Density: calculated and measured

CaCo(AsO4)(OH) (P212121): calculated: r2SCAN+U 4.24 g/cm³ | expt.: 4.24 g/cm³ (cobaltaustinite)
NaPd3Si2 (Imm2): calculated: r2SCAN 6.75 g/cm³ | expt.: 6.68 g/cm³ (orthorhombic, directly measured, not X-ray density)
layered perovskite K2MgF4: calculated: PBE 2.732 g/cm³; PBE0 2.82 g/cm³; r2SCAN 2.88 g/cm³ | expt.: 2.88 g/cm³ (pycnometry)
Fe3GeTe2 (P63/mmc): calculated: r2SCAN+rVV10 7.05 g/cm³; r2SCAN 6.77 g/cm³; PBE 6.75 g/cm³ | expt.: 7.3 g/cm³ (hexagonal, calculated from X-ray cell)